Calculations on PdAuAl4 (P4/mmm) with MACE-MPA-0 (machine-learned potential) yield a bulk modulus of 108 GPa.